DFT results

1. HgZn₂S₃ (space group Fdd2): r2SCAN+rVV10 V/N 21.2 Å3/atom
2. Mg₁₆InGa₇P₈N₃₂ (space group Cm): r2SCANh computed band gap in the presence of spin-orbit coupling 3.83 eV, crystal density 3.98 g/cm³, decomposition energy ΔEd (compound minus competing phases) 35 meV atom⁻¹